Computed values

formula	system	theory	remark	log10 of the net rate per site in s⁻¹, ignoring competing reactions (150 °C)	log10 of the net rate per site in s⁻¹, ignoring competing reactions (250 °C)	log10 of the net rate per site in s⁻¹, ignoring competing reactions (350 °C)
amorphous SiO2 with 4.1 OH/nm²	reaction O-[C3H9Si]* + Hf(OiPr)4 → O-Hf(OiPr)3* + [C3H9Si]OiPr (Hf(OiPr)4 = tetraisopropoxohafnium) at a full inhibitor layer of (dimethylamino)trimethylsilane (bound by SiMe3(NMe2) + H* → SiC3H9* + C2H7N; 2.8 per nm²), less one molecule per cell,, cell footprint 1.45 nm², gas pressure set to 10 Pa	transition-state theory on rev-vdW-DF2//r2SCAN+rVV10	not checked against measurements; crowded by its periodic images; from a constrained structure, not a true saddle; one patch of a glass that a learned potential made; the slab has a lower form; the top may be a constrained point on the way into the layer; with estimated vibrations	-4.8	-4.9	-4.9
amorphous Si3N4 with 4.3 NH2 and 4.3 NH per nm²	reaction [C2H3O2]* + Mo(cht)(CO)3 → [C2H3O2]Mo(cht)(CO)2* + CO (Mo(cht)(CO)3 = tricarbonyl(cycloheptatriene)molybdenum) at a full inhibitor layer of acetic acid (bound by AcOH + NH2* → C2H3O2* + NH3; 4.3 per nm²), less one molecule per cell,, 1.16 nm² cell, gas at 10 Pa	transition-state theory on optB88-vdW//r2SCAN+rVV10	not checked against measurements; an unconfirmed saddle; its edge-sharing tetrahedra may be unusually reactive; one patch of a glass that a learned potential made; the separated products may be too high; the slab has a lower form; with estimated vibrations	-8.6	-7.2	-6.2